crystal	space group	functional	computed difference between the direct and fundamental G0W0 band gaps without excitonic effects [eV]
geikielite (magnesium titanate)	-	G0W0 from r2SCAN	0.02
SnInBr3	Cmcm	G0W0 from r2SCAN	0.26
cesium triborate	Cc	G0W0 from r2SCAN	0.16
germylrubidium	P2_1/m	G0W0 from r2SCAN	0.10
magnesium thioaluminate	Pc	G0W0 from r2SCAN	0.00
BiBaO2I	Cmcm	G0W0 from r2SCAN	0.26
rubidium calcium hydride	Pm-3m	G0W0 from r2SCAN	0.00
ZnKP	P6_3/mmc	G0W0 from r2SCAN	0.00
TaBa2O3N	Cmcm	G0W0 from r2SCAN	0.00
AlCs3O3	C2/m	G0W0 from r2SCAN	0.14
hexagonal zinc selenide	-	G0W0 from r2SCAN	0.00
Rb4OBr2	I4/mmm	G0W0 from r2SCAN	0.00